[rev-vdW-DF2] sublimation of 2 mol of solid CdCl2 to 1 mol of gaseous Cd2Cl4, layered structure, space group R-3m, 1 formula unit per primitive cell (remark: this method missed its lab check on differences between like compounds; this functional's sublimation energies depend on the pseudopotentials): sublimation energy at 0 K without ZPE = 245.7 kJ mol⁻¹, enthalpy of sublimation at 298 K = 241.0 kJ mol⁻¹
[rev-vdW-DF2//r2SCAN+rVV10] clean W(110) surface, reaction Hf(NEtMe)4 → Hf(NEtMe)3* + NEtMe* (Hf(NEtMe)4 = tetrakis(ethylmethylamido)hafnium) at a full inhibitor layer of pyridine (bound by pyridine → C5H4N* + ½ H2; 4.7 per nm²), lateral cell area: 1.48 nm² (remark: not checked against measurements; from a constrained structure, not a true saddle; the inhibitors move aside, over an unknown barrier): transition-state energy referenced to the reactants at infinite separation = 4.92 eV, activation barrier from the adsorbed state = 5.54 eV, transition-state energy difference between the inhibited and uninhibited surfaces (inhibited − uninhibited, each at its best site) = 7.62 eV
[CCSD(T)//ωB97X-D3(BJ)] the gas-phase ion-pair formation e⁻ + nPrNH2 → nPr⁺ (rearranged) + NH2⁻ + e⁻, parent molecule: propylamine (remark: not checked against measurements): thermodynamic threshold (T = 0 K) = 10.14 eV
[r²SCAN] a-InGaO (In:Ga = 1:5), O atom (bonded to 1 In and 2 Ga; to 2 In and 2 Ga without the defect; 2.45 Å from the defect) at an O vacancy (charge +2; the missing O was bonded to 1 In and 3 Ga; nearest metals In at 2.0 Å, Ga at 2.2 Å, Ga at 2.4 Å, Ga at 2.8 Å and Ga at 3.3 Å) (remark: such values missed their lab check; a learned potential made the glass; includes a lasting rearrangement of the glass): oxygen-17 quadrupolar coupling C_Q = 4.25 MHz, asymmetry parameter of the nuclear quadrupole interaction = 0.86
[r2SCAN+rVV10 on r2SCAN geometries] initially bare Si(100), with buckled dimers (p(2×2)), after adding 13.5 F per nm², one impact of a neutral 25 eV Ar atom, incident along the normal, on a line that passes 1.99 Å from F 0.9 Å above the top and 1.23 Å from F 0.2 Å below the top, slab at 0 K (remark: not checked against measurements; one trajectory, not a mean): energy of the relaxed post-impact slab and all outgoing species at rest, relative to the initial slab plus the isolated projectile = 4.14 eV
[rev-vdW-DF2] parallel bilayer InSe with AbbA BccB stacking, -4% equibiaxial strain, bottom-up stacking notation, uppercase anions (remark: not checked against measurements): E_VBM − E_vac (top side) = -6.061 eV, CB edge position vs. top vacuum level = -4.501 eV
[ωB97M-V//r2SCAN+rVV10] a-HfO2, surface OH number density = 6.7 per nm², etch step *Hf + *OH + HBr(g) → *Hf-Br + H2O(g) (HBr turning OH into H2O), lateral cell area of 1.19 nm² (remark: not checked against measurements; one patch of a glass that a learned potential made): adsorption energy before reaction (negative if bound) = -0.52 eV, reaction energy from the separated reactants to the separated products = -0.65 eV, minimum ΔE_rxn over the sites sampled (separated reactants → separated products) = -0.76 eV, reaction energy from the separated reactants to the adsorbed products, before desorption = -1.21 eV, desorption energy of the product molecule = 0.57 eV
[transition-state theory on optB88-vdW//r2SCAN+rVV10] non-crystalline SiO2 with 4.1 surface OH groups per square nanometer, reaction C5H9O2* + H2 → tBuCOOH + H* at a full inhibitor layer of pivalic acid (bound by tBuCOOH + OH* → C5H9O2* + H2O; 2.8 per nm²), 1.45 nm² periodic slab, gas held at 10 Pa (remark: r2SCAN+rVV10 missed its lab check on layers' densities and losses; one patch of a glass that a learned potential made; the slab has a lower form): Arrhenius activation energy of the reaction from the adsorbed state at 250 °C = 1.88 eV, log10 of the rate constant from the adsorbed state in s⁻¹ at 250 °C = -8.3, log10 of the reverse rate constant in s⁻¹ at 250 °C = 1.5, log10 of the rate coefficient for desorption of the gaseous product in s⁻¹ at 250 °C = 11.0, log10 of the reactive uptake coefficient at 250 °C = -20.0
[scalar-relativistic ωB97M-V] single gas-phase pair of neutral O and Cr atoms, lowest-lying state found, measured from the free-atom dissociation limit (remark: not checked against measurements): interaction energy ΔE_int at 0.4 Å = 816.7 eV, interaction energy ΔE_int at 0.45 Å = 591.4 eV, interaction energy ΔE_int at 0.5 Å = 426.6 eV, interaction energy ΔE_int at 0.6 Å = 220.3 eV, interaction energy ΔE_int at 0.7 Å = 116.2 eV, interaction energy ΔE_int at 0.8 Å = 63.30 eV
[r2SCAN+rVV10] amorphous Al2O3 with 7.2 F per nm², C atom (bonded to 3 H and N; one of 2 alike) of intact adsorbed SiMe3(NMe2), coverage 0.90 per nm² (remark: one small patch, and a learned potential made the glass; the surface is metastable, as it has a lower form; a bond of the surface opens): d(C–H) = 1.09 Å, d(C–N) = 1.51 Å, height z (z = 0 at the top heavy atom of the adsorbate-free surface) = 0.8 Å
[GGA-PBEsol] wurtzite AlN with Mg on 8.33% of the cation sites and Ti on 8.33% of the cation sites, (0001) film at -3% biaxial strain, one quasi-random Al40Mg4Ti4N48 cell (remark: the same calculation in r2SCAN+rVV10 missed its lab check): electromechanical coupling coefficient k_t² = 4.2 %
[RPBE//r2SCAN+rVV10] β-Si3N4(0001) surface with 6.0 NH2/nm² and 6.0 NH/nm², reaction N-SiH2(NEt2)* + H → N-SiH(NEt2)* + H2 (hydrogen abstraction by a radical; following N-H* + SiH2(NEt2)2 → N-SiH2(NEt2)* + HNEt2; the grafted Si is bonded to one NH of the surface), periodic cell with a 1.50 nm² cross section (remark: not checked against measurements; no saddle was found): overall barrier height including desorption, max(Ej − Ei) over all states i and later states j = 0.00 eV
[rev-vdW-DF2] O-transfer step from adsorbed CCCHCHCHCO to the Cu(111) surface, CCCHCHCHCO* → CCHCHCHCC* + O* (remark: not checked against measurements): ΔE_rxn (species adsorbed separately) = 0.29 eV
[DFT-LDA] defective monoclinic HfO2 (P21/c) containing non-charge-compensated O vacancies, 3.12% of O sites, epitaxially constrained to the polar phase's 0% biaxially strained (111) plane, in its own most stable orientation, Hf32O62 cell (remark: not checked against measurements; the monoclinic phase is strongly distorted): one third of the trace of the static dielectric tensor at fixed strain = 22.7, static permittivity normal to the film at fixed strain, with its long axis at about 55° to the film's normal, its twofold axis at about 55° to the film's normal and the normal within its acute angle = 19.8, tr(ε∞)/3 = 5.52, ε_min^S (static, smallest principal value) = 15.7, middle eigenvalue of the static dielectric tensor at fixed strain = 21.6, largest principal static relative permittivity ε^S = 30.8
[B3LYP-D4/C-PCM with no outer waters] aqueous [Ti(C8H5O4)(OH)3(H2O)2], distorted octahedral, singlet, ligand bound by 1 carboxyl O, protonated at carboxyl O; ligand, in any protonation state: phthalate: highest harmonic vibrational frequency = 3813 cm-1
[r2SCAN+rVV10] atomic O adsorbed on hydroxylated wurtzite ZnO(0001), with 5.6 bridging OH per nm², coverage 0.92 per nm² (remark: not checked against measurements; the slab has an unscreened polarization field; a bond of the surface opens): electronic adsorption energy ΔE_ads, exothermic negative = -2.37 eV, adsorption energy referenced to half a gas-phase O2 molecule = 0.47 eV
[r2SCAN+rVV10] tetragonal (P42/nmc) Hf0.5Zr0.5O2 with Ga on 6.25% of the cation sites and compensating vacancies on 1.56% of the O sites, clamped to the polar phase's (111) plane at -1% biaxial strain, in its own lowest orientation, one quasi-random Hf15Zr15Ga2O63 cell (remark: the tetragonal cell is distorted, and is tetragonal only on average): effective CN of Ga = 4.1, mean bond length of gallium atoms = 1.897 Å, effective CN of Hf = 6.4, mean bond length of hafnium atoms = 2.123 Å, effective CN of Zr = 6.5, mean bond length of zirconium atoms = 2.144 Å
[r²SCAN] wurtzite AlN in P63mc, Pt on Al's site (remark: the spin is unsure): number of singly occupied orbitals in the +3 charge state = 0.0, number of singly occupied orbitals in the +2 charge state = 1, number of singly occupied orbitals in the +1 charge state = 2, number of singly occupied orbitals in the 0 charge state = 3, number of singly occupied orbitals in the -1 charge state = 2, number of singly occupied orbitals in the -2 charge state = 1
[r²SCAN] nickel monosilicide in Pnma, #62, Cl bound to the Ni vacancy, 5 Ni and 1 Si around Cl, with one Si hop giving V_Si + Si_Ni (remark: rough, from a coarse k-mesh): trace of the relaxation volume tensor = 13.2 Å^3
[HSE06 on r2SCAN geometries] amorphous In-Ga-Zn oxide (In:Ga:Zn = 1:3:6), O atom (bonded to 1 Ga and 3 Zn; 3.00 Å from the defect) at interstitial H (charge -1; as H on metal; nearest metals Zn at 1.6 Å, Zn at 1.7 Å, Zn at 2.7 Å, Zn at 3.0 Å and Zn at 3.0 Å) (remark: such values missed their lab check; a learned potential made the glass; usually not the lowest form at this charge; the sign means little, as η is near 1): oxygen-17 quadrupolar coupling C_Q = 1.72 MHz
[GGA-PBEsol] stage-1 rubidium graphite, r2SCAN-optimized geometry with lattice parameters a < b < c: average Fermi velocity = 6.64 ×10⁵ m/s
[scalar-relativistic r2SCAN] single gas-phase pair of neutral K and Rb atoms, lowest state found, V(r)/(Z_1Z_2e²/4πε_0r) (remark: not checked against measurements): screening function φ(2 Å) = 0.00111, screening function φ(2.2 Å) = 0.000665, screening function φ(2.4 Å) = 0.000405, screening function φ(2.6 Å) = 0.000248, screening function φ(2.8 Å) = 0.000144, screening function φ(3 Å) = 6.71e-05
[r2SCAN+rVV10] Ta2O5 (amorphous), reaction Ta-O + H2 → Ta-H + H-O of one molecule with one Ta-O bond, at one 1.98 Å bond picked for a low transition state and for a low product, with the attacked Ta bonded to 5 O, and the leaving O to 2 Ta at an angle of 105° to the bond, in the product (remark: a learned potential made the glass; other bonds change too; reducing the cations instead may be far more favourable; the attacked bond doesn't fully break): internuclear distance r between the attacked tantalum and the leaving oxygen = 2.17 Å, distance from the molecule-derived attacking H to the attacked Ta site = 2.00 Å, distance between the molecule's attacking and transferred hydrogen atoms = 2.47 Å, distance between the leaving-group oxygen and the transferring hydrogen = 0.97 Å
[ωB97M-V//ωB97X-D3(BJ)] gaseous RuBr4, name: ruthenium tetrabromide: Ru 4d contribution to the hole orbital after ionisation without geometry relaxation = 54 %, Br 4p contribution to the hole orbital after ionisation without geometry relaxation = 46 %, r_rms (ionized orbital, vertical ionization) = 1.9 Å